## In1 Ni1 Rh1 Zn1 (space group #47)
DFT (r2SCAN) results
closest Ni–In contact distance: 2.64 angstrom
closest Rh–Zn contact distance: 2.64 angstrom

## Ga1 La1 Y1 (space group #62)
DFT (r2SCAN) results
closest Y–Ga contact distance: 2.97 angstrom
closest La–Ga contact distance: 3.24 angstrom

## Al4 Fe1 Ir1 Y2 (space group #38)
DFT (r2SCAN) results
closest Fe–Al contact distance: 2.54 angstrom
closest Ir–Al contact distance: 2.55 angstrom
closest Y–Fe contact distance: 2.87 angstrom
closest Y–Ir contact distance: 2.88 angstrom

## P1 Te2 Zr2 (space group #166)
r2SCAN+rVV10 results
closest Zr–P contact distance: 2.64 angstrom
closest Zr–Te contact distance: 2.90 angstrom

## Ac3 I2 O10 (space group #139)
DFT (r2SCAN) results
closest I–O contact distance: 1.87 angstrom
closest Ac–O contact distance: 2.67 angstrom

## Rb3KRu2O8 (space group P-3m1)
DFT (r2SCAN) results
closest Ru–O contact distance: 1.74 angstrom
closest K–O contact distance: 2.60 angstrom
closest Rb–O contact distance: 2.70 angstrom

## As1 N4 Ti6 (space group #63)
DFT (r2SCAN) results
closest Ti–N contact distance: 2.00 angstrom
closest Ti–As contact distance: 2.50 angstrom

## Hf1 Mg1 N4 Sc2 (space group #10)
DFT (r2SCAN) results
closest Hf–N contact distance: 2.20 angstrom
closest Sc–N contact distance: 2.22 angstrom
closest Mg–N contact distance: 2.24 angstrom

## Cl6 Pd1 Tl2 (space group #225)
r2SCAN+rVV10 results
closest Pd–Cl contact distance: 2.32 angstrom
closest Tl–Cl contact distance: 3.42 angstrom

## Lu5Rh4Ge10 (space group P4/mbm)
DFT (r2SCAN) results
closest Rh–Ge contact distance: 2.41 angstrom
Ge–Ge nearest-neighbor distance: 2.43 angstrom
closest Lu–Ge contact distance: 2.87 angstrom

## YPtGeSi (space group Cmcm)
DFT (r2SCAN) results
closest Pt–Si contact distance: 2.41 angstrom
closest Pt–Ge contact distance: 2.45 angstrom
closest Y–Si contact distance: 3.17 angstrom

## BaLa2Au6 (space group P6/mmm)
DFT (r2SCAN) results
Au–Au nearest-neighbor distance: 2.72 angstrom
closest La–Au contact distance: 3.36 angstrom
closest Ba–Au contact distance: 3.38 angstrom